{"compound": "diffusion of the interstitial C along the Σ5 (310)[001] symmetric tilt grain boundary in CsCl-type NiAl", "method": "PBEsol", "remark": "not checked against measurements", "segregation energy from the same defect in bulk NiAl (negative if bound) [eV]": -1.95}